Simulation summary

gaseous RhCp(OH2) (name: aqua(cyclopentadienyl)rhodium) was studied in binary-encounter-Bethe (BEB) theory on Hartree-Fock orbitals with an ωB97M-V threshold (remark: not checked against measurements; Hartree-Fock's electronic state may differ from DFT's), where its total cross section for ionization by electron impact at 50 eV equals 19.4 Å², its total cross section for ionization by electron impact at 70 eV equals 20.4 Å², its total cross section for ionization by electron impact at 100 eV equals 19.9 Å², its total cross section for ionization by electron impact at 200 eV equals 16.0 Å², its total cross section for ionization by electron impact at 500 eV equals 9.50 Å² and its total cross section for ionization by electron impact at 1000 eV equals 5.79 Å². Within binary-encounter-Bethe (BEB) theory on Hartree-Fock orbitals with an ωB97M-V threshold, gaseous SbMe (name: methylantimony) (remark: not checked against measurements) is found to have a total cross section for ionization by electron impact at 50 eV of 8.44 Å², a total cross section for ionization by electron impact at 70 eV of 8.27 Å², a total cross section for ionization by electron impact at 100 eV of 7.55 Å², a total cross section for ionization by electron impact at 200 eV of 5.49 Å², a total cross section for ionization by electron impact at 500 eV of 3.02 Å² and a total cross section for ionization by electron impact at 1000 eV of 1.78 Å². gaseous Mo(CO)(NO) (name: carbonyl(nitrosyl)molybdenum) was studied in binary-encounter-Bethe (BEB) theory on Hartree-Fock orbitals with an ωB97M-V threshold (remark: not checked against measurements; its ionization threshold is unsure; Hartree-Fock's electronic state may differ from DFT's; a ground state's spin is unsure), where its total cross section for ionization by electron impact at 50 eV equals 9.82 Å², its total cross section for ionization by electron impact at 70 eV equals 10.6 Å², its total cross section for ionization by electron impact at 100 eV equals 10.7 Å², its total cross section for ionization by electron impact at 200 eV equals 8.94 Å², its total cross section for ionization by electron impact at 500 eV equals 5.49 Å² and its total cross section for ionization by electron impact at 1000 eV equals 3.39 Å². gaseous Sn(NEtMe)4 (name: tetrakis(ethylmethylamido)tin) was studied in binary-encounter-Bethe (BEB) theory on Hartree-Fock orbitals with an ωB97M-V threshold (remark: not checked against measurements), where its total cross section for ionization by electron impact at 50 eV equals 41.4 Å², its total cross section for ionization by electron impact at 70 eV equals 44.3 Å², its total cross section for ionization by electron impact at 100 eV equals 43.3 Å², its total cross section for ionization by electron impact at 200 eV equals 34.4 Å², its total cross section for ionization by electron impact at 500 eV equals 20.2 Å² and its total cross section for ionization by electron impact at 1000 eV equals 12.2 Å².